First-principles data

r2SCAN predicts that orthorhombic Sr<sub>2</sub>CaPd (Cmcm) has a nearest neighbours (Ca–Pd) of 2.90 Å and a nearest neighbours (Sr–Pd) of 3.22 Å.